Calculated properties

formula & space group & theory & mixing enthalpy with respect to R3m VSe$_{2}$H and R3m VS$_{2}$H [meV per atom] \\
\hline
V2SeS3H2 & Pm & optB88-vdW & 1.282 \\